DFT results

compound	space group	system	theory	calculated band gap [eV]	measured
trigonal ZrSeS	P3m1	-	PBE0	2.06	ZrSeS (P-3m1): band gap 1.46 eV (single crystal, n-type, approximate)
monoclinic Li(H₂SeO₃)(HSeO₃)	Pc	with r2SCAN cell and atomic positions	DD-RSH-CAM with spin-orbit coupling	7.87	optical gap 4.9 eV (single crystal, 298 K, approximate value, optical absorption edge)